{"formula": "Ge3Si6C", "sg": "R3m", "case": "(11-20) surface, 7.5 Å film", "xc": "HSE06", "remark": "doubtful", "calculated band gap [eV]": 0.3}
{"formula": "In2MnNiO6", "sg": "P21/c", "case": "(010) surface, 10.6 Å film", "xc": "HSE06", "calculated band gap [eV]": 2.7}